First-principles data

1. rock salt AlN with Zr on 12.5% of the cation sites and compensating vacancies on 4.17% of the cation sites, stress-free, one quasi-random Al40Zr6N48 cell: r²SCAN+rVV10 (remark: this method missed its lab check) total energy relative to the wurtzite structure 221.6 meV per formula unit
2. aluminum nitride (AlN), complex of a nitrogen-site vacancy and an oxygen atom occupying a nitrogen lattice site, most stable geometry for each charge state: HSE06 (remark: not checked against measurements) donor level (+1/0) above Ev 3.90 eV, pressure derivative of the (+1/0) level position above the valence-band maximum 5 meV/GPa, pressure coefficient of EC − ε(+1/0) 38 meV/GPa
3. regular Si-O bond near the interface of SiO2 on Si(001), 0.7 Å into the amorphous SiO2 from interface 1, total charge 0, reaction: among the atoms of Si-O + H2O, a step that breaks O-H and forms Si-O and O-H: r²SCAN + harmonic transition-state theory (remark: one path at one site in one model; a more direct path may be much lower; the reactants have a lower arrangement; only H's modes are counted; no tunnelling; not checked against measurements) hydrogen/deuterium rate ratio of the forward reaction at 125 °C 3.5, hydrogen/deuterium rate ratio of the forward reaction at 400 °C 2.3
4. clean Si(100)-p(2×2) surface with asymmetric dimers, N atom (bonded to 2 H and C, and to Si of the surface) of intact adsorbed tBuNH2, θ = 0.85 nm⁻²: HSE06 ΔSCF on r²SCAN+rVV10 geometries (remark: not checked against measurements) core-level N 1s binding-energy shift (relative to N bonded to 2 H and C in gaseous tBuNH2) 1.49 eV
5. bare tungsten(110), reaction Hf(NMe2)4 → C8H23HfN4* + H* (by C-H scission; Hf(NMe2)4 = tetrakis(dimethylamido)hafnium) at a full inhibitor layer of 2,2,6,6-tetramethyl-3,5-heptanedione (enol) (bound by Hthd → C11H19O2* + ½ H2; 1.3 per nm²), supercell area of 1.48 nm²: r²SCAN+rVV10 (remark: not checked against measurements; other bonds change too) ΔE, separated reactants → adsorbed products -0.78 eV
6. 1.0×10²¹ cm⁻³ P-doped SiC (polytype 4H, P63mc, Si-site dopant fraction 2.08%), ordered array of neutral impurities on quasi-cubic (k) sites, 4 nearest-neighbor C, pure host's r2SCAN lattice, local symmetry 3m, spin-orbit coupling neglected: TASK on r²SCAN geometries (remark: the same calculation in HSE06 missed its lab check; another form is close in energy, and other methods may prefer it) Fermi level relative to the valence band maximum 3.301 eV, optical effective mass of electrons m*_opt 0.423 m₀, Drude plasma frequency 1.81 eV
7. fcc Cu(111) / Y-terminated CrB-type YSi(010) junction, from bottom to top, 6:2 cell coincidence, strain no more than 1.1%, close-packed rows aligned: LAK + Landauer transport (remark: the same calculation in r2SCAN missed its lab check on sharp joins of pure metals; an idealized interface) ASR (area-specific resistance) 3.47 fΩ m², mean electron reflectivity seen from the lower Cu 84.3 %, averaged electron reflection probability from the overlying YSi side 37.4 %, Landauer conductance per unit area 0.1751 ×10¹⁵ S/m²
8. monoclinic hafnium oxide, phosphorus atom occupying an oxygen lattice site, at the O site with 4 Hf neighbors (average distance 2.20 Å), spin moment 1 μB in the +4 charge state and 0 μB in the +3 charge state: DD-r²SCAN (remark: it has rearranged away from the named sites; one charge is never the lowest (negative U); the host also self-traps holes; such values missed their lab check) Eem for hole capture at q = +3 (vertical, if radiative) 1.21 eV, E_abs for hole photoemission to the valence band from q = +4 (vertical) 3.19 eV
9. amorphous SiO2 with 4.1 OH/nm², reaction O-H* + SiH3Cl → O-SiH2Cl* + H2, supercell area of 1.45 nm²: rev-vdW-DF2//r²SCAN+rVV10 (remark: not checked against measurements; one patch of a glass that a learned potential made; the slab has a lower form) ΔE, separated reactants → adsorbed products -0.88 eV, ΔEr for non-interacting reactants going to non-interacting products -0.83 eV, ΔEr for non-interacting reactants going to non-interacting products, with the surface annealed -1.05 eV, desorption energy of the gaseous by-product 0.05 eV
10. the reaction IrCl3* + Zn* → IrCl2* + ZnCl* on Ir(111): rev-vdW-DF2 (remark: this method puts whole depositions too far uphill; a bond is so stretched that an adsorbate may be little more than its pieces) reaction energy at infinite separation of the adsorbed species -0.48 eV
11. amorphous In-Zn-O with In:Zn = 1:2, H atom (neighbours Zn at 1.75 Å (which has 3 O), Zn at 2.06 Å (4 O), In at 2.13 Å (5 O); nearest O at 2.77 and 2.78 Å) at an O vacancy holding one H (charge +1; as H on metal; the missing O was bonded to 2 In and 2 Zn; nearest metals Zn at 2.0 Å, Zn at 2.1 Å, In at 2.1 Å, In at 2.4 Å and Zn at 3.4 Å): HSE06 on r²SCAN geometries (remark: such values missed their lab check, which had only other elements; a learned potential made the glass; the sign means little, as η is near 1) nuclear quadrupole coupling constant C_Q of ²H -0.030 MHz, EFG asymmetry parameter η 0.95
12. [Si(C6H4NO2)(OH)4]⁻ in aqueous solution, octahedral, singlet, ligand bound by 1 carboxyl O and 1 ring N; ligand, in any protonation state: picolinate: ωB97M-V/SMD//B3LYP-D4 with 12 explicit outer waters intrinsic atomic orbital charge summed over the explicit outer waters -0.41 e
13. the reaction RhH(PF3)* → Rh(PF3)* + H* on Si-terminated MnP-type RhSi(011) (axes b < a < c): harmonic transition-state theory on RPBE//rev-vdW-DF2 base-10 logarithm of the forward reaction rate constant in s⁻¹ at 200 °C 6.0, base-10 logarithm of the forward reaction rate constant in s⁻¹ at 300 °C 7.3, base-10 logarithm of the forward reaction rate constant in s⁻¹ at 400 °C 8.2, log10 of the reverse rate coefficient in s⁻¹ per surface site at 300 °C, for unit coverages of the reacting species 8.7
14. reaction Ti(CH3)2Cp2* → Ti(cyclo[CCHCHCHCH])(CH3)2(Cp)* + H* on Si-terminated TiSi(210) (axes b < c < a): r²SCAN+rVV10//rev-vdW-DF2 (remark: the same calculation in rev-vdW-DF2 missed its lab check) energy barrier for the surface reaction from the adsorbed initial state 1.27 eV, energy of the activated complex relative to the reactant in the gas phase 0.14 eV
15. Mo(NH2)I4* decomposition to Mo(NH2)I3* + I* over Mo/N-terminated β-Mo2N(001): harmonic transition-state theory on RPBE//rev-vdW-DF2 (remark: the program warned about an electronic state; close to its periodic image, so may depend on the cell's size; no saddle, as the path falls straight to the products) log10 of the reverse rate coefficient in s⁻¹ per surface site at 300 °C, for unit coverages of the reacting species 3.3
16. adsorbate-free β-Si3N4(0001), surface N atom (bonded to 3 Si, and to Hf of the adsorbate; 1.7 Å below the adsorbate-free surface's top heavy atom; one of 6 alike) beside the adsorbed product of the step HfCl3* → HfCl2* + Cl* (earlier: HfCl4 dissociates at its bond to Cl), θ = 0.67 nm⁻²: r²SCAN ΔSCF on r²SCAN+rVV10 geometries (remark: its lab check passed, but had no case like this; the surface is metastable, as it has a lower form; the product may have lower forms) N 1s XPS binding energy referred to the vacuum level of the surface before adsorption and calibrated to a single measured peak 402.98 eV, N 1s binding energy shift relative to the substrate peak 0.34 eV, initial-state contribution to the N 1s core-level shift relative to the substrate peak 0.54 eV, final-state relaxation term in BE(N 1s) − BE(substrate N 1s) -0.20 eV
17. bare molybdenum(110), reaction MoO2Br2 → MoO2Br2* (between the inhibitors) at a full inhibitor layer of bis(dimethylamino)dimethylsilane (bound by SiMe2(NMe2)2 → SiC6H17N2* + ½ H2; 2.0 per nm²), supercell area of 1.54 nm²: optB88-vdW//r²SCAN+rVV10 (remark: not checked against measurements; the inhibitors move aside, over an unknown barrier; the top may be a constrained point on the way into the layer) ETS − E(separated reactants) -1.21 eV
18. copper (Cu) (#225), pair of substitutional W and Cl atoms on the Cu sublattice, 108-site supercell, 3.96 Å apart, on lattice sites 3.57 Å apart, sharing no host neighbours: r2SCAN (remark: this method missed its lab check on indium's pairs in Cu and Ag) pair binding energy (positive when binding is favorable) -0.112 eV
19. V_O with added H near the a-HfO2/a-SiO2 interface, at a depth of 1.2 Å in amorphous HfO2 from interface 1: TASK (remark: one site in one model; the passivant doesn't stay bonded at the defect; includes a wider rearrangement of the stack; the same calculation in HSE06 missed its lab check) trap energy ET − EV for the +3/+1 transition, with respect to the a-HfO2 valence band 2.55 eV
20. an adlayer of CHC on Ru(10-15), 1.35 nm² cell: optB88-vdW//rev-vdW-DF2 average formation energy per adsorbed species at 0.7 per square nanometre, relative to CH4 and H2 in the gas phase 1.40 eV, average formation energy per adsorbed species at 3.0 per square nanometre, relative to CH4 and H2 in the gas phase 1.58 eV, average formation energy per adsorbed species at 4.4 per square nanometre, relative to CH4 and H2 in the gas phase 1.71 eV, average formation energy per adsorbed species at 5.9 per square nanometre, relative to CH4 and H2 in the gas phase 1.83 eV, average formation energy per adsorbed species at 7.4 per square nanometre, relative to CH4 and H2 in the gas phase 1.98 eV, average formation energy per adsorbed species at 8.1 per square nanometre, relative to CH4 and H2 in the gas phase 2.13 eV
21. an isolated pair of neutral Cr and Os atoms, lowest electronic state found, relative to the separate atoms: scalar-relativistic Hartree-Fock (remark: not checked against measurements; lacks spin-orbit coupling, which matters here) interaction potential at an internuclear distance of 1.6 Å 9.940 eV, interaction potential at an internuclear distance of 1.8 Å 5.045 eV, interaction potential at an internuclear distance of 2 Å 2.686 eV
22. initially bare TiN(100) after substitution of 11.2 N/nm² by O, reaction N(surface) + 1/2 O2(g) → O(surface) + 1/2 N2(g), cell area 0.71 nm²: RPBE//r²SCAN+rVV10 (remark: not checked against measurements; the slab may be too thin) mean reaction energy between zero coverage and this coverage -1.68 eV
23. copper dialuminide (CuAl2) (#140), diffusion of interstitial boron, at the highest-energy saddle point for 3D diffusion, B coordinated by 2 Al and 2 Cu: r2SCAN lower vibrational energy ħω of B perpendicular to the migration path (host atoms fixed) 62 meV, vibrational quantum of B for the higher of two modes orthogonal to the reaction coordinate (rigid host) 90 meV
24. amorphous In-Ga-Zn oxide (In:Ga:Zn = 1:3:6), O atom (bonded to 2 Ga and 1 Zn; 2.66 Å from the defect) at an O vacancy (charge 0; the missing O was bonded to 2 Ga and 1 Zn; nearest metals Ga at 1.3 Å, Ga at 1.3 Å, Zn at 3.0 Å, Zn at 3.0 Å and Zn at 3.5 Å): LAK on r²SCAN geometries (remark: such values missed their lab check; a learned potential made the glass; includes a lasting rearrangement of the glass) ¹⁷O QCC (C_Q) 5.18 MHz
25. reaction between adsorbed NH3 and one iodine adatom yielding surface-bound NH2 and HI on the Si-terminated (011) face of IrSi (axes chosen so that b < a < c): RPBE//rev-vdW-DF2 Ea relative to separately adsorbed reactants 1.71 eV
26. amorphous indium gallium zinc oxide with an atomic ratio of In:Ga:Zn = 2:1:2, In atom (bonded to 5 O; 2.93 Å from the defect) at an O vacancy (charge 0; the missing O was bonded to 1 In, 1 Ga and 2 Zn; nearest metals Zn at 1.6 Å, Ga at 1.8 Å, Zn at 1.8 Å, In at 2.9 Å and Zn at 3.4 Å): HSE06 on r²SCAN geometries (remark: such values missed their lab check, which had only other elements; a learned potential made the glass) ¹¹⁵In nuclear quadrupole coupling constant (C_Q) 280 MHz
27. amorphous indium gallium zinc oxide with an atomic ratio of In:Ga:Zn = 4:1:1, O atom (bonded to 3 In and 1 Zn; 2.74 Å from the defect) at an O vacancy holding one H (charge +1; as H on metal; the missing O was bonded to 2 In, 1 Ga and 1 Zn; nearest metals In at 2.1 Å, Ga at 2.1 Å, In at 2.2 Å, Zn at 2.4 Å and Zn at 3.4 Å): LAK on r²SCAN geometries (remark: such values missed their lab check; a learned potential made the glass) ¹⁷O QCC (C_Q) 1.51 MHz
28. amorphous Ta2O5 with 4.7 OH per nm², reaction MoCl5 → MoCl4* + Cl* at a full inhibitor layer of ethanol (bound by EtOH + OH* → C2H5O* + H2O; 4.7 per nm²), 1.27 nm² cell: r²SCAN+rVV10 (remark: an unconfirmed saddle; one patch of a glass that a learned potential made; the slab has a lower form) Bader partial charge on the reacting Ta atom in the transition-state structure 3.00 e, Bader partial charge on the reacting O atom in the transition-state structure -1.22 e, Bader partial charge on the reacting Mo atom in the transition-state structure 2.19 e, Bader partial charge on the reacting Cl atom in the transition-state structure -0.57 e
29. non-crystalline InGaZnO4 formed by cooling at 3 kelvin per picosecond, Ga atom (bonded to 4 O; 3.71 Å from the defect) at interstitial H (charge -1; as H on metal; nearest metals Zn at 1.6 Å, Zn at 1.8 Å, Ga at 3.0 Å, Zn at 3.4 Å and Zn at 3.4 Å): HSE06 on r²SCAN geometries (remark: such values missed their lab check; a learned potential made the glass; usually not the lowest form at this charge; includes a lasting rearrangement of the glass) ⁷¹Ga NMR quadrupolar coupling parameter C_Q 9.2 MHz
30. P substituting for Si at the coincidence interface of C54 TiSi2(001) with Si-terminated 3C-SiC(111), one solute atom per 0.59 nm², matched at 3:7 surface cells, rotated by 10.7°, SiC strained by 1.6% and 1%, with a the shortest axis and c the longest: r2SCAN (remark: this method missed its lab check; an idealized interface, with no sites tried inside the SiC; includes a transfer of charge that parted faces wouldn't have) ΔW_sep per solute atom (Rice-Wang), solute on the SiC fracture surface, negative for embrittlement -0.61 eV, change in Griffith work of interfacial separation due to the solute, per unit area, solute on the SiC free surface after cleavage -0.17 J/m^2
31. zinc-blende aluminum phosphide (#216), molybdenum atom occupying an aluminum lattice site, Δμi = 0 for all elements, relative to the elemental phases: rev-vdW-DF2 with HSE06 band edges (remark: not checked against measurements) formation energy with the Fermi level at midgap 3.04 eV, favored charge state for the Fermi level at the gap center 1 e
32. amorphous Al2O3 with 7.2 OH/nm², reaction O-[C3H9Si]* + MoO2Br2 → O-MoO2Br* + [C3H9Si]Br at a full inhibitor layer of (dimethylamino)trimethylsilane (bound by SiMe3(NMe2) + H* → SiC3H9* + C2H7N; 2.7 per nm²), less one molecule per cell,, surface cell area 1.11 nm², p = 10 Pa: transition-state theory on HSE06-D3(BJ)//r²SCAN+rVV10 (remark: not checked against measurements; one patch of a glass that a learned potential made; the slab has a lower form; with estimated vibrations) common logarithm of the forward reaction rate coefficient (per second, from the adsorbed state) at 400 °C 0.8